{"formula": "ZrTaC2", "sg": "R-3m, #166", "xc": "r²SCAN", "ρph(300 K) in the ab plane [uOhm cm]": 18.52, "c-axis resistivity due to electron-phonon scattering at 300 K [uOhm cm]": 16.22, "electron-phonon coupling constant λ": 0.590, "conduction-electron mean free path at 300 K [nm]": 6.149}
{"formula": "ordered Ba1.5Sr0.5ZnPSb", "sg": "Pm, #6", "case": "fixed Ba3SrZn2As2Sb2 cell", "xc": "HSE12s", "calculated lowest direct bandgap [eV]": 1.138}
{"formula": "SrTiPt2Ga", "sg": "I-4m2, #119", "case": "(001) biaxial strain, ε = -1.5%", "xc": "r²SCAN", "density of states within about 0.2 eV of the Fermi energy [states/eV per atom]": 0.907, "strain energy [meV/atom]": 3.583, "mean in-plane stress (negative in compression) [GPa]": -2.015}
{"formula": "ScCu4In", "sg": "F-43m, #216", "case": "+2.4% strain applied along the [001] axis", "xc": "HSE", "frequency of the lowest Γ-point optical mode (negative values denote imaginary frequencies) [1/cm]": 98.11}